Simulation summary

At the r²SCAN with a full core hole level, an O atom (of a hydroxyl; neighbours Zn at 2.05 Å (which has 5 O), Zn at 2.08 Å (5 O), In at 2.34 Å (5 O); H at 0.973 Å; 0.97 Å from the defect) at interstitial H (charge +1; as a hydroxyl; nearest metals Zn at 2.5 Å, Zn at 2.6 Å, In at 2.7 Å, Zn at 2.9 Å and Zn at 3.0 Å) in amorphous InGaZnO4 quenched at 3 K/ps (remark: such values missed their lab check; a learned potential made the glass) shows a shift of the onset of the O K-edge absorption (relative to the same atom without the defect) of 1.64 eV and a shift of the centroid of the O K-edge absorption (relative to the same atom without the defect) of 0.67 eV.